{"compound": "ScSbSe2Te", "system": "2D slab, two layers, parallel, Te over Sb", "method": "PBE+D3(BJ)", "interlayer binding energy E_b of the two sheets [J/m2]": 0.384}
{"compound": "BeSiCS", "system": "2D slab, two layers, parallel, S over Be", "method": "PBE+D3(BJ)", "interlayer binding energy E_b of the two sheets [J/m2]": 0.487}
{"compound": "PtSSe", "system": "2D slab, two layers, turned 180°, Se over Se", "method": "PET-OMat-S+D3(BJ) (machine-learned potential)", "interlayer binding energy E_b of the two sheets [J/m2]": 0.532}
{"compound": "InTe", "system": "2D slab, two layers, turned 180°, Te over In", "method": "optB86b-vdW", "remark": "doubtful: it includes the strain energy of another functional's geometry", "interlayer binding energy E_b of the two sheets [J/m2]": 0.280}